DFT results

formula & space group & case & method & remark & result & experiment \\
\hline
ScIrCoAl & I$\bar{4}$m2, #119 & - & r2SCAN meta-GGA & - & cell volume per atom 14.1 Å³ per atom & - \\
cubic indium nitride & - & - & PBEsol on HSE06 bands with spin–orbit coupling & - & electron mobility averaged over all directions at room temperature 11320 cm²/(V s); μ$_{e}$ along the stress axis at room temperature 11320 cm²/(V s); mean transverse electron mobility (⊥ to the loading axis, 300 K) 11320 cm²/(V s); average hole mobility perpendicular to the stress at room temperature 98.10 cm²/(V s) & electron mobility = 220 cm²/(V s) (zincblende, 300 K); InN (wurtzite, P63mc): hole mobility = 30 cm²/(V s) (300 K) \\
Ta$_{5}$Pd$_{2}$ & I4/mmm, #139 & under biaxial strain of +0.8% in the (001) plane & EAM (force field) & - & cell volume per atom 17.6 Å³ per atom & - \\
CsCuC$_{2}$ & P4/mmm, #123 & - & rev-vdW-DF2 & - & lowest optical-branch frequency at the BZ center (negative for an imaginary mode) 31.74 1/cm & - \\
Nb3VO10 & P1 & - & DFT (PBEsol) & - & frequency of the highest optical mode at Γ in the computed cell 1017 1/cm; mixing enthalpy with respect to Cc V$_{2}$O$_{5}$ and Cc Nb$_{2}$O$_{5}$ -12.75 meV per atom & - \\
tetragonal barium tungstate & - & - & r2SCAN meta-GGA & - & cell length a 5.644 Å; c-axis length 12.68 Å; crystallographic density D$_{x}$ 6.332 g cm⁻³; nearest-neighbor distance averaged over all atoms 1.944 Å; shortest center-to-vertex distance in the W coordination polyhedron 1.784 Å; d$_{max}$ from W to its first coordination shell 1.784 Å & a = 5.64, c = 12.689 Å (tetragonal), density = 6.35 g/cm³ (tetragonal) \\
Na$_{2}$ZnO$_{2}$ & Ibam, #72 & - & HSE06 hybrid DFT & - & calculated minimum direct band gap 3.103 eV & - \\
CuInGa4Se8 & P-42m & - & r2SCAN meta-GGA & - & average electron effective mass 0.14 m0 & - \\
AgTaCl$_{6}$ & R$\bar{3}$, #148 & 1.5 GPa & r2SCAN meta-GGA & without LO-TO splitting & highest-frequency Γ mode without LO–TO splitting 385 1/cm & - \\
alpha-bismuth oxide & - & under biaxial strain of -0.8% in the (001) plane & B3LYP & - & calculated minimum direct band gap 3.993 eV & unstrained Bi2O3 (β, tetragonal, P-421c): band gap = 2.58 eV \\
K2PtS2 & Cmc21 & at 1 GPa & r2SCAN meta-GGA & - & d$_{max}$ from K to its first coordination shell 4.156 Å; relative volume change -2.509 % & - \\
α-Ta2C & P-3m1 & - & PET-MAD-S 1.6 (machine-learned potential) & - & lowest optical-branch frequency at the BZ center (negative for an imaginary mode) 108.4 1/cm & - \\
YScGa$_{2}$N$_{4}$ & P4mm, #99 & - & DFT-LDA & doubtful & average electron effective mass 0.25 m0 & - \\
ZrRuSb & F$\bar{4}$3m, #216 & - & r2SCAN meta-GGA & - & electronic DOS in a window of about ±0.4 eV centered on the Fermi energy 1.067 states/eV per atom; frequency of the highest optical mode at Γ in the computed cell 210.1 1/cm & - \\
Li$_{2}$AgAl & F$\bar{4}$3m, #216 & - & r2SCAN meta-GGA & - & electronic DOS in a window of about ±0.2 eV centered on the Fermi energy 0.307 states/eV per atom; average Fermi velocity 10.53 10⁵ m/s; orientationally averaged unscreened plasma frequency 7.777 eV; ρ × λ (directional average) 8.920 10⁻¹⁶ Ω m² & - \\
KNaZn$_{2}$As$_{2}$ & P$\bar{3}$m1, #164 & - & DD-PBE0 & - & calculated band gap 0.80 eV & - \\